DFT results

Q: What does optB88-vdW give for AlAsInN (space group #160) (remark: doubtful: it includes the strain energy of another functional's geometry)?
A: The E_form is -0.50 eV per atom.

Task: estimate the AM05 result for GeO8Si2Sn (space group #35).
Answer: E_form -2.00 eV per atom

Q: What does vdW-DF-cx give for Ba2ZrHfO6 (space group Fm-3m) (remark: doubtful: it includes the strain energy of another functional's geometry)?
A: The E_form is -3.73 eV per atom.

Q: What does MACE-MPA-0 (machine-learned potential) give for SSeZn2 (space group #115)?
A: The E_form is -0.76 eV per atom.

Q: What does RPBE give for AIS (space group #156)?
A: The E_form is -0.38 eV per atom.

Task: estimate the DFT-LDA result for B6Cr2Y (space group #71) (remark: doubtful: it includes the strain energy of another functional's geometry).
Answer: E_form -0.62 eV per atom

Task: estimate the DFT (r2SCAN) result for IrNiPt2Si4 (space group #6) (remark: doubtful: it includes the strain energy of another functional's geometry).
Answer: E_form -0.66 eV per atom

Task: estimate the DFT (PBEsol) result for O4TaW (space group #65).
Answer: E_form -2.29 eV per atom

Task: estimate the rev-vdW-DF2 result for 6H-SiC (space group P63mc) (started as P63mc (form 2)).
Answer: E_form -0.29 eV per atom
Experiment gives SiC (P63mc) a formation enthalpy of -65.2 kJ/mol (6H, 298 K).

Q: What does DFT (PBE) give for Mo3Ru4 (space group #166) (remark: doubtful: it includes the strain energy of another functional's geometry)?
A: The E_form is 0.16 eV per atom.

Task: estimate the DFT (PBEsol) result for CsPbI2Br perovskite (space group P4/mmm).
Answer: E_form -1.24 eV per atom

Q: What does DFT (PBEsol) give for CaI3Rb (space group #62)?
A: The E_form is -1.78 eV per atom.

Q: What does DFT (PBEsol) give for C2CoIrLu2 (space group #47) (remark: doubtful)?
A: The E_form is -0.46 eV per atom.

Q: What does DFT (PBEsol) give for GeSb3ScTe7 (space group #156) (remark: doubtful: it includes the strain energy of another functional's geometry)?
A: The E_form is -0.35 eV per atom.

Q: What does DFT (PBE) give for oP10-iron tetraboride?
A: The E_form is -0.17 eV per atom.

Q: What does rSCAN give for In3GaTe2Se2 (space group P3m1) (remark: doubtful: it includes the strain energy of another functional's geometry)?
A: The E_form is -0.51 eV per atom.

Task: estimate the DFT (PBEsol) result for PbZrO3 (space group P4mm) (remark: doubtful: it includes the strain energy of another functional's geometry).
Answer: E_form -2.56 eV per atom

Q: What does DFT-LDA give for Ag2InSe4Y (space group #82)?
A: The E_form is -0.65 eV per atom.

Task: estimate the DFT (PBE) result for Ca3Mn4Si4 (space group #217).
Answer: E_form -0.34 eV per atom

Q: What does r2SCAN+rVV10 give for NbMoS3Se (space group P3m1) (remark: doubtful: it includes the strain energy of another functional's geometry)?
A: The E_form is -1.05 eV per atom.

Task: estimate the PBE+U result for CdCoCr4O8 (space group #216).
Answer: E_form -2.12 eV per atom

Task: estimate the LAK result for ZrVSe4 (space group Pc) (remark: doubtful: it includes the strain energy of another functional's geometry).
Answer: E_form -0.90 eV per atom

Q: What does DFT (PBE) give for Mg2Zn3Se2Te3 (space group R3m)?
A: The E_form is -0.73 eV per atom.

Q: What does PET-OMAD-S (machine-learned potential) give for As3Ba5H (space group #193)?
A: The E_form is -1.01 eV per atom.

Q: What does DFT (PBEsol) give for GdLaRu4Si4 (space group #65)?
A: The E_form is -0.90 eV per atom.

Q: What does DFT (PBEsol) give for CsLuScCAs (space group P42mc)?
A: The E_form is -0.39 eV per atom.

Task: estimate the DFT (PBE) result for HfO6Pb2Zr (space group #107) (remark: doubtful: it includes the strain energy of another functional's geometry).
Answer: E_form -2.47 eV per atom

Q: What does TPSS give for sodium hydrogen sulfide (space group #129) (remark: doubtful: it includes the strain energy of another functional's geometry)?
A: The E_form is -0.68 eV per atom.
When NaSH (trigonal, R-3m) is measured, the formation enthalpy is -0.815 eV/atom (298 K).

Q: What does DFT (PBE) give for AlCuRh (space group #156)?
A: The E_form is -0.28 eV per atom.

Q: What does revTPSS give for TiWO5 (space group Pmc21) (remark: doubtful: it includes the strain energy of another functional's geometry)?
A: The E_form is -2.18 eV per atom.

Task: estimate the DFT (r2SCAN) result for Au5CuSn2 (space group #25) (remark: doubtful: it includes the strain energy of another functional's geometry).
Answer: E_form 0.00 eV per atom

Task: estimate the DFT (PBEsol) result for half-Heusler PtSbSc (space group #216).
Answer: E_form -1.19 eV per atom